r2SCAN+rVV10 gives 1T'-TaTe₂ [C2/m] a density of 9.04 g/cm³, an energy above competing phases of -41 meV/atom, a cohesive energy of 4.88 eV/atom and a states at Fermi level of 0.34 per eV per atom. As measured, TaTe2 (C2/m) has a density of 9.4 g/cm³ (monoclinic, 298 K).